Calculated properties

Q: What does DFT-r2SCAN give for the (111) surface of Ba2OsH6 in Fm-3m (9.2 Å film)?
A: The theoretical direct gap E_g,dir is 1.955 eV.

Q: What does DFT-PBEsol give for the (010) surface of BaSrGe2 in Pmc21 (12.5 Å film)?
A: The work function φ is 2.55 eV.